DFT results

clean W(110), bis(acetylacetonato)dioxomolybdenum adsorbed on a full inhibitor layer of butanethiol (bound by BuSH → C4H9S* + ½ H2; 6.1 per nm²), 1.48 nm² cell; rev-vdW-DF2//r2SCAN+rVV10 (remark: not checked against measurements); molecular adsorption energy (negative if bound): -0.60 eV
bare (100) face of TiN, dicarbonyl(methylcyclopentadienyl)(nitrosyl)molybdenum adsorbed on a full inhibitor layer of aniline (bound by aniline → C6H6N* + ½ H2; 4.5 per nm²), less one molecule per cell,, 1.78 nm² cell; optB88-vdW//r2SCAN+rVV10 (remark: not checked against measurements; its electronic state is in doubt); molecular adsorption energy (negative if bound): -0.94 eV
clean Ru(0001), H2 adsorbed on a full inhibitor layer of CF3COOH (bound by CF3COOH → C2O2F3* + ½ H2; 6.3 per nm²), 1.57 nm² cell; rev-vdW-DF2//r2SCAN+rVV10 (remark: r2SCAN+rVV10 missed its lab check on layers' densities and losses); molecular adsorption energy (negative if bound): -0.46 eV
a-HfO$_2$ with 6.7 F/nm², Mo(CO)6 adsorbed, 1.19 nm² cell; ωB97M-V//r2SCAN+rVV10 (remark: not checked against measurements; includes a rearrangement of the surface; one patch of a glass that a learned potential made; the slab has a lower form); molecular adsorption energy (negative if bound): -0.95 eV
amorphous SiO2 with 4.1 OH per nm², TiI4 adsorbed on a full inhibitor layer of (dimethylamino)trimethylsilane (bound by SiMe3(NMe2) + H* → SiC3H9* + C2H7N; 2.8 per nm²), less one molecule per cell,, 1.45 nm² cell; ωB97M-V//r2SCAN+rVV10 (remark: not checked against measurements; one patch of a glass that a learned potential made; the slab has a lower form); molecular adsorption energy (negative if bound): -0.66 eV
bare Cu(100), MoCl5 adsorbed on a full inhibitor layer of (dimethylamino)trimethylsilane (bound by SiMe3(NMe2) → SiC5H14N* + ½ H2; 2.0 per nm²), 1.01 nm² cell; optB88-vdW//r2SCAN+rVV10 (remark: not checked against measurements; the adsorbed precursor is ionized, so this holds only at about one per cell); molecular adsorption energy (negative if bound): -1.69 eV